First-principles data

Crystal, Symmetry, Theory, Remark, Energy relative to the composition-weighted average of CaNiO and CaCoO in their P42/mmc forms [meV per atom]
Ca2CoNiO2, I-42m, optB88-vdW, doubtful: it includes the strain energy of another functional's geometry, 21.26